First-principles data

| Crystal | Space group | Functional | Average volume per atom [A^3/atom] |
|---|---|---|---|
| LuGa2 | Imma | r²SCAN | 18.9 |